Simulation summary

* PdAu8 (space group I4/mmm, #139): DFT (PBEsol) D(E) averaged from about 0.2 eV below to about 0.2 eV above EF 0.290 states/eV per atom
* RbZn2Cl5 (space group C2, #5): PET-MAD-S 1.6 (machine-learned potential) lowest zone-center optical phonon frequency (negative if imaginary) 26.08 cm⁻¹